Relaxed structures from a DFT study of Si on Sb's site at the Al core of the 30° Shockley partial in AlSb (F-43m)

They can include metastable forms and reference structures, such as a clean host or a free molecule. Learned potentials proposed many of the starting structures, and made any amorphous part.

The defect in the dipole's cell (Al288Sb287Si, charge -1), relaxed in r2SCAN:
576
Lattice="23.3494 -21.4254 1.0394 22.1577 21.4254 -0.9375 0 0 17.4789" pbc="T T T"
Sb 13.611 10.26 -0.402
Al 16.153 11.148 -0.264
Al 31.296 11.133 -0.331
Sb 18.73 6.688 -0.211
Sb 26.312 6.667 -0.178
Al 28.829 7.55 -0.238
Al 21.261 7.567 -0.175
Sb 21.229 10.24 -0.19
Sb 28.791 10.223 -0.242
Al 23.755 11.124 -0.185
Sb 16.178 13.828 -0.242
Al 18.719 14.709 -0.157
Al 26.272 14.688 -0.18
Sb 23.873 3.105 -0.09
Al 18.802 4.016 -0.138
Al 26.39 3.993 -0.118
Sb 23.754 13.8 -0.146
Sb 18.787 17.382 -0.068
Sb 26.297 17.364 -0.097
Al 24.005 0.433 0.04
Al 16.573 0.46 0.047
Al 21.323 18.286 -0.038
Sb 14.118 -0.487 0.136
Al 29.276 -3.117 0.25
Al 14.141 -3.17 0.299
Sb 31.913 -7.555 0.42
Sb 34.468 -3.902 0.41
Al 11.685 -6.871 0.499
Al 34.447 -6.6 0.52
Sb 11.712 -4.24 0.507
Sb 9.136 -7.635 0.641
Al 6.642 -3.151 0.772
Al 37.033 -3.048 0.899
Sb 6.696 -0.457 0.932
Al 4.246 0.486 1.044
Sb 44.887 -0.459 1.162
Al 42.376 0.441 1.21
Sb 37.201 -0.39 1.322
Sb 4.607 3.143 1.319
Al 7.173 4.015 1.393
Sb 7.236 6.694 1.494
Al 37.586 4.052 1.59
Sb 37.619 6.722 1.649
Al 9.788 7.555 1.701
Sb 12.44 3.077 1.826
Sb 35.073 3.245 1.805
Al 32.592 7.608 1.799
Sb 32.569 10.272 1.829
Al 12.344 11.182 1.76
Sb 14.911 6.688 1.868
Sb 30.097 6.673 1.937
Sb 17.428 10.254 1.934
Sb 10.436 -0.67 1.998
Al 14.968 4.011 1.952
Al 30.168 3.994 1.999
Sb 22.527 6.673 2.018
Al 17.448 7.577 1.96
Al 25.05 7.555 2.008
Sb 25.013 10.229 1.996
Al 19.963 11.136 1.993
Al 27.532 11.112 1.952
Sb 19.976 13.811 2.03
Sb 27.521 13.784 1.987
Al 22.504 14.701 2.049
Sb 32.742 -0.454 2.12
Sb 20.077 3.117 2.069
Sb 27.658 3.105 2.07
Al 22.602 3.999 2.082
Sb 22.557 17.377 2.141
Al 25.079 18.282 2.116
Sb 25.307 -0.458 2.22
Al 20.24 0.448 2.244
Al 27.822 0.432 2.179
Sb 17.731 -0.449 2.292
Al 12.82 0.45 2.253
Sb 20.393 -18.303 2.389
Al 22.91 -17.396 2.355
Sb 22.987 -14.718 2.439
Al 22.989 -6.689 2.448
Sb 22.929 -4.015 2.375
Al 17.877 -3.122 2.404
Al 25.453 -3.129 2.38
Al 17.967 -13.816 2.501
Al 25.513 -13.825 2.451
Sb 17.974 -11.142 2.532
Sb 25.544 -11.147 2.482
Al 20.489 -10.253 2.483
Al 28.076 -10.258 2.529
Sb 20.469 -7.578 2.465
Sb 28.072 -7.581 2.5
Al 15.42 -6.709 2.55
Sb 15.377 -4.032 2.499
Sb 30.567 -4.009 2.479
Al 33.097 -3.076 2.528
Al 30.606 -6.684 2.58
Al 10.399 -3.285 2.619
Al 35.071 0.699 2.604
Sb 33.166 -11.174 2.689
Al 12.936 -10.294 2.675
Sb 12.921 -7.629 2.71
Sb 35.716 -7.548 2.739
Al 7.873 -6.759 2.841
Sb 7.885 -4.093 2.905
Al 38.266 -6.689 2.978
Al 8.161 0.458 3.002
Sb 38.321 -4.013 3.067
Al 40.884 -3.14 3.167
Sb 3.075 -0.46 3.236
Al 0.578 0.456 3.296
Sb 41.147 -0.471 3.392
Al 38.643 0.393 3.476
Sb 8.5 3.085 3.562
Sb 38.799 3.096 3.743
Al 11.076 3.916 3.943
Sb 11.074 6.62 3.916
Al 36.371 7.596 3.855
Al 33.876 4.167 4
Sb 33.83 6.809 3.993
Al 13.609 7.561 4.029
Sb 13.611 10.255 3.972
Al 31.311 11.132 4.035
Al 28.838 7.562 4.127
Sb 28.798 10.235 4.126
Al 16.151 11.146 4.11
Sb 16.171 13.828 4.141
Sb 16.256 3.116 4.179
Sb 31.429 3.103 4.176
Al 18.792 4.006 4.236
Al 26.392 3.994 4.248
Sb 18.723 6.681 4.161
Sb 26.321 6.67 4.189
Al 21.256 7.564 4.196
Sb 21.23 10.239 4.179
Al 23.756 11.127 4.185
Sb 23.765 13.805 4.222
Al 18.712 14.706 4.22
Al 26.286 14.696 4.189
Al 31.528 0.406 4.332
Sb 23.878 3.108 4.276
Sb 18.768 17.38 4.319
Sb 26.339 17.377 4.27
Al 21.303 18.283 4.339
Sb 21.538 -0.453 4.417
Sb 29.024 -0.461 4.413
Al 24.044 0.437 4.396
Al 16.409 0.452 4.445
Sb 24.16 -18.29 4.536
Al 19.141 -17.408 4.592
Al 26.695 -17.386 4.551
Sb 26.777 -14.709 4.64
Al 21.725 -13.827 4.633
Sb 24.257 -7.58 4.643
Sb 19.15 -4.02 4.585
Sb 26.732 -4.022 4.589
Al 21.661 -3.125 4.552
Al 29.26 -3.123 4.63
Sb 13.879 -0.468 4.563
Sb 19.209 -14.725 4.671
Al 29.316 -13.821 4.709
Sb 21.747 -11.148 4.665
Sb 29.358 -11.139 4.728
Al 16.718 -10.261 4.728
Al 24.271 -10.257 4.663
Sb 16.696 -7.589 4.718
Al 19.207 -6.693 4.652
Al 26.787 -6.696 4.671
Al 14.098 -3.14 4.673
Sb 14.214 -11.17 4.825
Al 31.899 -10.246 4.849
Sb 31.917 -7.553 4.791
Sb 34.485 -3.902 4.782
Al 11.626 -6.699 4.877
Al 34.453 -6.605 4.89
Sb 11.591 -4 4.892
Sb 9.13 -7.622 5.01
Al 6.707 -3.157 5.137
Sb 6.972 -0.473 5.242
Al 35.123 0.71 5.223
Al 37.071 -3.093 5.26
Al 4.439 0.455 5.376
Sb 44.815 -0.46 5.559
Al 42.313 0.447 5.636
Sb 37.441 -0.47 5.711
Sb 4.635 3.128 5.679
Al 7.191 4.005 5.743
Sb 7.247 6.688 5.852
Al 37.609 4.069 5.955
Sb 37.628 6.734 6.024
Sb 35.117 3.226 6.131
Al 9.793 7.555 6.064
Al 12.343 11.184 6.131
Sb 12.399 3.051 6.219
Sb 14.898 6.67 6.243
Al 32.585 7.619 6.207
Sb 32.567 10.28 6.214
Al 14.946 3.986 6.332
Al 30.155 4.001 6.343
Sb 30.091 6.679 6.308
Al 17.438 7.567 6.331
Sb 17.424 10.246 6.306
Al 27.532 11.107 6.322
Sb 20.083 3.117 6.436
Sb 27.648 3.106 6.441
Sb 22.53 6.672 6.385
Al 25.053 7.553 6.374
Sb 25.013 10.227 6.365
Al 19.961 11.13 6.362
Sb 19.978 13.806 6.399
Sb 27.515 13.778 6.362
Al 22.506 14.7 6.415
Sb 32.967 -0.392 6.476
Al 22.607 3.999 6.451
Sb 22.564 17.377 6.502
Al 25.086 18.287 6.472
Sb 17.762 -0.455 6.594
Sb 25.274 -0.462 6.612
Al 20.263 0.448 6.577
Al 27.777 0.432 6.586
Al 22.901 -17.393 6.732
Sb 20.379 -18.298 6.769
Sb 22.982 -14.715 6.812
Al 25.508 -13.816 6.823
Sb 20.467 -7.577 6.842
Al 22.987 -6.691 6.823
Sb 15.379 -4.039 6.84
Sb 22.925 -4.017 6.752
Sb 30.593 -3.985 6.845
Al 17.879 -3.127 6.758
Al 25.447 -3.132 6.755
Al 12.665 0.431 6.805
Al 17.976 -13.81 6.873
Sb 17.976 -11.137 6.907
Sb 25.545 -11.138 6.852
Al 20.491 -10.251 6.857
Al 28.079 -10.249 6.902
Sb 28.082 -7.57 6.87
Al 15.425 -6.714 6.904
Al 33.13 -3.041 6.897
Al 12.937 -10.301 7.009
Sb 12.924 -7.637 7.004
Al 30.619 -6.668 6.95
Sb 33.167 -11.175 7.058
Sb 35.711 -7.546 7.116
Al 7.868 -6.77 7.22
Al 10.373 -3.28 7.194
Sb 7.863 -4.108 7.312
Al 38.259 -6.685 7.365
Sb 38.301 -4.008 7.475
Sb 3.118 -0.453 7.53
Al 40.862 -3.13 7.556
Al 0.614 0.457 7.62
Al 8.001 0.487 7.557
Sb 10.369 -0.662 7.809
Sb 41.057 -0.455 7.821
Al 38.545 0.462 7.982
Sb 8.461 3.116 7.953
Sb 38.782 3.14 8.14
Al 36.366 7.604 8.23
Al 11.054 3.932 8.325
Sb 11.065 6.632 8.29
Sb 13.611 10.259 8.342
Al 33.879 4.042 8.355
Sb 33.856 6.718 8.354
Al 13.604 7.566 8.4
Al 31.297 11.132 8.41
Sb 16.277 3.117 8.545
Sb 31.397 3.129 8.536
Sb 18.73 6.688 8.529
Al 28.829 7.549 8.503
Sb 28.791 10.223 8.498
Al 16.153 11.147 8.481
Sb 16.177 13.828 8.516
Al 31.622 0.465 8.629
Sb 23.873 3.105 8.649
Al 18.802 4.016 8.601
Al 26.39 3.993 8.623
Sb 26.312 6.666 8.562
Al 21.261 7.567 8.564
Sb 21.229 10.24 8.55
Al 23.755 11.124 8.554
Sb 23.754 13.799 8.593
Al 18.718 14.708 8.586
Al 26.272 14.688 8.56
Sb 26.297 17.364 8.643
Sb 29.106 -0.45 8.749
Sb 18.783 17.382 8.684
Al 21.32 18.285 8.705
Sb 21.492 -0.452 8.799
Al 24.006 0.433 8.782
Al 16.573 0.459 8.787
Sb 24.169 -18.291 8.899
Al 26.704 -17.389 8.908
Al 21.647 -3.124 8.923
Sb 14.118 -0.487 8.875
Al 19.139 -17.402 8.979
Sb 19.209 -14.721 9.047
Sb 26.781 -14.711 9
Al 21.725 -13.825 9.007
Sb 21.752 -11.146 9.037
Al 24.275 -10.254 9.035
Sb 24.265 -7.577 9.012
Al 19.194 -6.69 9.024
Al 26.794 -6.688 9.04
Sb 19.132 -4.014 8.957
Sb 26.744 -4.013 8.956
Al 14.141 -3.17 9.038
Al 29.276 -3.116 8.996
Al 29.323 -13.832 9.072
Sb 29.359 -11.147 9.096
Al 16.706 -10.26 9.101
Sb 16.679 -7.585 9.092
Sb 14.191 -11.147 9.197
Al 31.898 -10.248 9.218
Sb 31.913 -7.555 9.162
Al 11.685 -6.872 9.238
Sb 11.712 -4.24 9.246
Sb 34.467 -3.901 9.164
Al 34.446 -6.6 9.267
Sb 9.136 -7.636 9.381
Al 6.641 -3.151 9.511
Al 37.033 -3.053 9.667
Sb 6.696 -0.457 9.671
Al 4.245 0.486 9.783
Sb 44.884 -0.459 9.909
Al 42.374 0.441 9.992
Sb 37.222 -0.409 10.138
Sb 4.606 3.144 10.059
Al 7.173 4.015 10.133
Sb 7.237 6.695 10.234
Al 37.584 4.057 10.375
Sb 37.62 6.725 10.397
Al 9.788 7.557 10.441
Al 32.594 7.606 10.547
Al 12.344 11.189 10.502
Sb 12.44 3.077 10.565
Sb 35.077 3.233 10.552
Sb 14.911 6.688 10.608
Sb 32.569 10.27 10.57
Sb 10.436 -0.67 10.736
Al 14.968 4.011 10.692
Al 30.167 3.996 10.747
Sb 30.097 6.673 10.678
Al 17.448 7.577 10.7
Al 25.05 7.555 10.747
Sb 25.013 10.229 10.735
Sb 17.428 10.254 10.677
Al 19.963 11.136 10.733
Al 27.533 11.111 10.691
Sb 27.521 13.784 10.726
Sb 20.077 3.116 10.809
Sb 27.658 3.104 10.811
Al 22.602 3.999 10.822
Sb 22.527 6.672 10.757
Sb 19.975 13.811 10.772
Al 22.503 14.701 10.789
Sb 32.761 -0.449 10.869
Al 27.827 0.432 10.928
Sb 22.557 17.376 10.881
Al 25.079 18.282 10.856
Sb 25.31 -0.458 10.962
Sb 17.732 -0.449 11.032
Al 12.82 0.45 10.992
Al 20.24 0.448 10.984
Sb 20.392 -18.301 11.141
Al 22.909 -17.395 11.1
Sb 22.93 -4.014 11.115
Al 17.877 -3.122 11.143
Al 25.453 -3.129 11.121
Sb 22.987 -14.718 11.181
Al 17.968 -13.814 11.248
Al 25.514 -13.824 11.191
Sb 25.545 -11.146 11.222
Al 20.49 -10.251 11.224
Sb 20.469 -7.577 11.205
Sb 28.073 -7.579 11.24
Al 22.99 -6.688 11.188
Sb 15.377 -4.032 11.238
Sb 30.571 -4.005 11.22
Sb 17.975 -11.14 11.273
Al 28.077 -10.257 11.27
Al 15.42 -6.709 11.289
Al 30.607 -6.68 11.323
Al 33.103 -3.072 11.292
Sb 33.166 -11.172 11.43
Al 12.936 -10.295 11.413
Sb 12.92 -7.629 11.449
Al 10.399 -3.285 11.358
Al 35.087 0.699 11.405
Sb 35.717 -7.542 11.485
Al 7.874 -6.759 11.58
Sb 7.885 -4.094 11.644
Al 38.261 -6.664 11.731
Al 8.161 0.459 11.741
Sb 38.302 -3.992 11.849
Al 40.866 -3.127 11.913
Sb 3.078 -0.46 11.976
Al 0.581 0.455 12.04
Sb 41.103 -0.46 12.148
Sb 8.5 3.086 12.301
Al 38.559 0.328 12.416
Sb 38.794 3.066 12.506
Al 36.368 7.602 12.6
Al 11.076 3.917 12.682
Sb 11.074 6.622 12.655
Sb 33.834 6.798 12.736
Sb 13.611 10.258 12.711
Al 33.884 4.152 12.752
Al 13.609 7.564 12.769
Al 31.311 11.133 12.775
Sb 16.256 3.116 12.918
Sb 31.431 3.102 12.918
Sb 18.724 6.68 12.9
Sb 26.321 6.67 12.929
Al 21.256 7.563 12.935
Al 28.838 7.562 12.868
Sb 21.23 10.239 12.919
Sb 28.798 10.236 12.865
Al 23.757 11.127 12.924
Al 16.15 11.152 12.851
Sb 16.169 13.833 12.883
Al 26.287 14.696 12.928
Sb 23.878 3.108 13.015
Al 18.793 4.005 12.975
Al 26.392 3.995 12.989
Sb 23.765 13.804 12.961
Al 18.709 14.712 12.959
Sb 26.34 17.377 13.009
Al 24.045 0.437 13.136
Al 31.556 0.408 13.086
Sb 18.764 17.384 13.057
Al 21.299 18.282 13.078
Sb 21.538 -0.453 13.157
Sb 29.043 -0.457 13.156
Al 16.408 0.452 13.184
Sb 24.161 -18.291 13.278
Al 19.123 -17.415 13.344
Al 26.695 -17.385 13.291
Sb 19.15 -4.019 13.324
Sb 26.733 -4.02 13.328
Al 21.661 -3.124 13.291
Sb 13.879 -0.468 13.302
Sb 19.209 -14.73 13.415
Sb 26.779 -14.708 13.38
Al 21.723 -13.828 13.374
Al 29.317 -13.818 13.448
Sb 21.747 -11.148 13.406
Al 24.271 -10.256 13.403
Sb 24.258 -7.58 13.382
Al 19.208 -6.692 13.392
Al 26.788 -6.694 13.41
Al 14.098 -3.139 13.413
Al 29.262 -3.121 13.371
Sb 29.361 -11.135 13.468
Al 16.718 -10.259 13.469
Sb 16.697 -7.587 13.458
Sb 31.926 -7.542 13.53
Sb 34.525 -3.868 13.522
Sb 14.213 -11.165 13.565
Al 31.902 -10.236 13.588
Al 11.626 -6.699 13.616
Al 34.46 -6.569 13.628
Sb 11.59 -4 13.631
Sb 9.13 -7.622 13.75
Al 6.707 -3.157 13.876
Al 37.093 -2.869 14.016
Sb 6.974 -0.473 13.981
Al 35.296 0.626 14.021
Al 4.443 0.455 14.114
Sb 44.816 -0.462 14.299
Si 37.429 -0.463 14.447
Al 42.307 0.43 14.376
Sb 4.637 3.128 14.418
Al 7.192 4.007 14.482
Sb 7.248 6.69 14.591
Al 37.608 4.077 14.697
Sb 37.626 6.741 14.765
Al 9.794 7.558 14.802
Sb 35.132 3.187 14.863
Al 32.587 7.618 14.945
Al 12.344 11.194 14.868
Sb 12.399 3.051 14.958
Sb 14.898 6.67 14.982
Sb 30.091 6.679 15.047
Sb 17.425 10.245 15.042
Sb 32.567 10.279 14.953
Al 14.945 3.986 15.071
Al 30.157 4.001 15.083
Sb 22.53 6.673 15.125
Al 17.439 7.566 15.07
Al 25.053 7.554 15.113
Sb 25.013 10.227 15.105
Al 19.961 11.13 15.101
Al 27.532 11.107 15.062
Sb 19.979 13.806 15.135
Sb 27.515 13.779 15.102
Sb 33.016 -0.377 15.214
Sb 20.083 3.117 15.175
Sb 27.649 3.106 15.18
Al 22.606 4 15.19
Al 22.506 14.7 15.154
Sb 22.565 17.376 15.238
Al 25.087 18.286 15.21
Sb 17.761 -0.454 15.333
Al 20.262 0.448 15.316
Al 27.781 0.431 15.321
Sb 25.276 -0.461 15.351
Sb 20.38 -18.309 15.508
Al 22.896 -17.395 15.471
Sb 22.926 -4.016 15.491
Al 17.879 -3.127 15.497
Al 25.448 -3.131 15.494
Al 12.665 0.432 15.545
Sb 22.982 -14.717 15.552
Al 17.974 -13.808 15.613
Al 25.507 -13.816 15.563
Sb 17.977 -11.135 15.647
Sb 25.545 -11.139 15.591
Al 20.492 -10.25 15.596
Al 28.079 -10.248 15.641
Sb 20.468 -7.575 15.581
Sb 28.083 -7.569 15.608
Al 15.425 -6.713 15.644
Al 22.988 -6.69 15.562
Sb 15.379 -4.038 15.579
Sb 30.597 -3.983 15.582
Al 33.132 -3.027 15.616
Al 12.936 -10.298 15.749
Sb 12.924 -7.634 15.744
Al 30.62 -6.664 15.686
Sb 33.169 -11.171 15.795
Sb 35.714 -7.537 15.848
Al 10.373 -3.28 15.933
Al 7.868 -6.77 15.959
Al 38.256 -6.653 16.096
Sb 7.863 -4.108 16.051
Sb 38.295 -3.975 16.182
Al 40.855 -3.116 16.291
Sb 3.123 -0.453 16.269
Al 8.001 0.487 16.297
Al 0.62 0.455 16.353
Sb 10.369 -0.662 16.549
Sb 41.016 -0.444 16.549
Al 38.447 0.401 16.514
Sb 8.462 3.117 16.693
Sb 38.775 3.09 16.856
Sb 11.065 6.632 17.028
Al 36.363 7.609 16.965
Al 11.054 3.933 17.064
Al 33.888 4.035 17.067
Sb 33.857 6.713 17.09
Al 13.604 7.566 17.138
Al 31.628 0.46 17.341
Sb 16.277 3.117 17.284
Sb 31.402 3.126 17.272
Sb 21.491 -0.452 17.538
Sb 29.109 -0.45 17.484
Sb 24.172 -18.292 17.635
Al 26.706 -17.389 17.646
Al 19.119 -17.417 17.708
Sb 26.782 -14.711 17.739
Al 21.72 -13.83 17.745
Sb 19.132 -4.014 17.696
Sb 26.744 -4.014 17.695
Al 21.647 -3.123 17.662
Sb 19.205 -14.732 17.783
Al 29.323 -13.831 17.81
Sb 21.75 -11.15 17.775
Sb 29.36 -11.146 17.834
Al 16.706 -10.258 17.839
Al 24.273 -10.256 17.774
Sb 16.679 -7.583 17.832
Sb 24.264 -7.579 17.751
Al 19.194 -6.69 17.764
Al 26.793 -6.689 17.777
Sb 14.19 -11.143 17.937
Al 31.898 -10.248 17.955
